| crystal | system | theory | remark | isotropic part of the ¹⁷O hyperfine tensor [MHz] | uniaxial hyperfine constant b of the oxygen-17 nucleus (A∥ = a + 2b) [MHz] | nuclear quadrupole coupling constant of ¹⁷O [MHz] | Voronoi spin population of the atom [electrons] |
|---|---|---|---|---|---|---|---|
| ferroelectric orthorhombic HfO2 | Ti on the Hf site neighboring Y on the Hf site (Ti_Hf–Y_Hf), charge 0, spin 1/2, about C1 symmetry, nucleus: O with 1 Ti at 1.88 Å, 1 Hf at 2.22 Å and 1 Y at 2.55 Å, 2.25 Å from the atom with the most spin | DD-PBE0 on HSE06 geometries | a lower, rearranged state exists; the electron may be partly the host's own | -44.5 | -59.8 | -5.57 | 0.378 |